Calculated properties

According to r2SCAN, Sr4V3O10 (No. 139) has a width of the clear window above the lowest plasmon of 1.35 eV, a width of the hyperbolic range of photon energy of 0.14 eV, a chroma C* of 15, a lightness L* of 44, a redness a* of -1 and a yellowness b* of -15.
At the r2SCAN level, Y3Se2S (No. 71) shows a width of the clear window above the lowest plasmon of 0.00 eV, a width of the hyperbolic range of photon energy of 0.00 eV, a chroma C* of 37, a lightness L* of 83, a redness a* of -2 and a yellowness b* of 37.